Task: estimate the LDA result for ordered Mg0.5Zn0.5Te (P-4m2, no. 115) (biaxially strained by -2.25% in the (001) plane).
Answer: energy difference ΔE with respect to the unstrained lattice 5.468 meV per atom and average in-plane normal stress (+ tensile, − compressive) -1.330 GPa